{"compound": "BeO", "space_group": "P42/mnm", "method": "BEEF-vdW", "heat of formation [eV per atom]": -2.8, "experiment": "BeO (P63mc): formation enthalpy -610 kJ/mol (298 K)"}
{"compound": "trigonal barium silicide", "system": "+2.4% uniaxial strain along [0001], other dimensions held", "method": "hybrid DFT (HSE06)", "theoretical bandgap [eV]": 0.0, "experiment": "unstrained BaSi2 (phase not stated): band gap 1.3 eV (indirect, approximate)"}
{"compound": "NaAlSiO4", "space_group": "I-4, #82", "method": "vdW-DF-cx", "remark": "doubtful", "hole conductivity effective mass (directional harmonic mean) [m₀]": 6.006}
{"compound": "NaPVO4", "space_group": "I-4", "method": "r2SCAN+D3(BJ)", "heat of formation [eV per atom]": -2.2}
{"compound": "MgCd2HgS4", "space_group": "Pm, #6", "method": "DFT-PBEsol", "heat of formation [eV per atom]": -0.7}
{"compound": "silver aluminium diselenide", "space_group": "P3m1, #156", "method": "CHGNet 0.3.0 (machine-learned potential)", "remark": "without LO-TO splitting", "ω_max(Γ) [cm^-1]": 276}
{"compound": "Ga4As3P", "space_group": "P-43m, #215", "method": "hybrid DFT (HSE06)", "remark": "doubtful: it includes the strain energy of another functional's geometry", "energy of mixing ΔE_mix (reference states: GaP and GaAs, both in space group F-43m) [meV/atom]": 6.106}
{"compound": "C2GeSi7", "space_group": "R3m, #160", "method": "AM05", "remark": "doubtful: it includes the strain energy of another functional's geometry", "heat of formation [eV per atom]": 0.3}
{"compound": "HgZnSeS", "space_group": "Cc, #9", "method": "DSH", "theoretical Eg^dir [eV]": 1.520}
{"compound": "Rb3NbSeTe3", "space_group": "R3m, #160", "system": "+2.4% biaxial strain in the (0001) plane", "method": "DFT-PBEsol", "remark": "without LO-TO splitting", "ω_max(Γ) [cm^-1]": 316}
{"compound": "NaAuP2", "space_group": "Cm, #8", "method": "DFT-PBEsol", "mass per unit volume [g/cc]": 5.173, "mean nearest-neighbor separation [Å]": 2.412, "lattice constant a [Å]": 10.79, "lattice parameter b [Å]": 3.294, "lattice constant c [Å]": 5.669, "angle between the a and c axes of the conventional cell [deg]": 116.0}
{"compound": "Ag5InO4", "space_group": "P2/m", "method": "DFT-PBEsol", "remark": "without LO-TO splitting", "ω_max(Γ) [cm^-1]": 456}
{"compound": "SrCa2Zn", "space_group": "P4/mmm, #123", "method": "hybrid DFT (HSE06)", "heat of formation [eV per atom]": -0.1}
{"compound": "Mg2NbPd3", "space_group": "P4/mmm, #123", "system": "+2% biaxial strain in the (100) plane", "method": "hybrid DFT (HSE06)", "theoretical bandgap [eV]": 0.0}
{"compound": "Sr3Ga2O6", "space_group": "I4/mmm, #139", "method": "DFT-PBEsol", "static relative permittivity": 17}
{"compound": "MAX-phase V2GaC", "system": "+2.4% uniaxial strain along [11-20]", "method": "hybrid DFT (HSE06)", "near-Fermi-level density of states (DOS, window half-width ≈ 0.2 eV) [states/eV per atom]": 0.422, "strain energy [meV/atom]": 6.774, "uniaxial tensile stress (negative in compression) [GPa]": 7.444}
{"compound": "TaAu", "space_group": "P4/nmm, #129", "method": "BEEF-vdW", "remark": "doubtful", "near-Fermi-level density of states (DOS, window half-width ≈ 0.2 eV) [states/eV per atom]": 0.800}
{"compound": "CsBiS2", "space_group": "R-3m, #166", "method": "DFT-PBEsol", "hole conductivity effective mass (directional harmonic mean) [m₀]": 0.723, "shear modulus (VRH average) [GPa]": 22.76, "Young's modulus (Voigt–Reuss–Hill average) [GPa]": 57.67, "elastic constant C11 [GPa]": 71.41, "elastic constant C12 [GPa]": 20.10}
{"compound": "Zr2AgAl", "space_group": "P4/mmm, #123", "system": "+1% uniaxial strain along [110]", "method": "MS-B86bl", "remark": "doubtful: the average over energy may be far from the value at the Fermi level itself, and can even change the other way", "near-Fermi-level density of states (DOS, window half-width ≈ 0.2 eV) [states/eV per atom]": 0.802}
{"compound": "Sr5CaAg4Zn2", "space_group": "C2/m, #12", "system": "at 2 GPa", "method": "DFT (r2SCAN)", "near-Fermi-level density of states (DOS, window half-width ≈ 0.4 eV) [states/eV per atom]": 0.705}
{"compound": "Cs3Sc2AlSb3H3", "space_group": "R3, #146", "method": "hybrid DFT (HSE06)", "remark": "doubtful", "hole conductivity effective mass (directional harmonic mean) [m₀]": 1.629}
{"compound": "HfSH2", "space_group": "R-3m, #166", "method": "HSE06+D3(BJ)", "theoretical bandgap [eV]": 1.5}
{"compound": "Ra2AuInO4", "space_group": "P4/mmm, #123", "system": "+1.5% biaxial strain in the (110) plane", "method": "DFT-PBEsol", "lowest zone-center optical phonon frequency (negative if imaginary) [cm^-1]": 50.48}
{"compound": "Rb2MgI4", "space_group": "I4/mmm, #139", "method": "BLYP", "incompressibility [GPa]": 10}